Simulation summary

We ran r2SCAN meta-GGA on Al_Ru at the Σ5 (210)[001] STGB of CsCl-type RuAl (in place of an ruthenium atom 0.5 Å from the boundary plane, one antisite atom per 1.19 nm²) (remark: not checked against measurements) and found that its ΔE_seg from a substitutional site in bulk RuAl (negative = attractive) is 0.00 eV.